{"compound": "Sr4Sc4In3Ga", "space_group": "I4mm", "system": "+1% uniaxial strain along [110]", "method": "PBEsol", "mean transverse normal strain [%]": -0.265}
{"compound": "2H-carborundum", "space_group": "#186", "system": "-1.6% axial strain in the [1-100] direction", "method": "r2SCAN", "mean transverse normal strain [%]": 0.217}
{"compound": "NiAs-type AlAs", "space_group": "P63/mmc", "system": "+1% uniaxial strain along [0001]", "method": "r2SCAN", "mean transverse normal strain [%]": -0.308}
{"compound": "AlSiCN", "space_group": "P3m1", "system": "-0.8% uniaxial strain along [11-20]", "method": "r2SCAN", "mean transverse normal strain [%]": 0.145}
{"compound": "strontium carbonate (SrCO3)", "space_group": "#160", "system": "-0.75% axial strain in the [0001] direction", "method": "HSE06", "mean transverse normal strain [%]": 0.122}
{"compound": "Ge5Si", "space_group": "#156", "system": "+0.8% axial strain in the [0001] direction", "method": "r2SCAN", "mean transverse normal strain [%]": -0.108}
{"compound": "GaAl2N3", "space_group": "#156", "system": "-2% axial strain in the [0001] direction", "method": "r2SCAN", "mean transverse normal strain [%]": 0.337}
{"compound": "InGaBP3", "space_group": "P3m1", "system": "-3% uniaxial strain along [0001]", "method": "PBEsol", "mean transverse normal strain [%]": 0.829}
{"compound": "Mg2Zn2SSe3", "space_group": "#156", "system": "-2% axial strain in the [11-20] direction", "method": "r2SCAN", "mean transverse normal strain [%]": 0.606}
{"compound": "K2BaMo2O8", "space_group": "#166", "system": "+1% axial strain in the [1-100] direction", "method": "r2SCAN", "mean transverse normal strain [%]": -0.281}
{"compound": "Nb4Co3Ir", "space_group": "#139", "system": "-4.5% axial strain in the [110] direction", "method": "r2SCAN", "mean transverse normal strain [%]": 2.097}
{"compound": "Ru2Rh4In5Ga", "space_group": "#107", "system": "+1% axial strain in the [110] direction", "method": "r2SCAN", "mean transverse normal strain [%]": -0.347}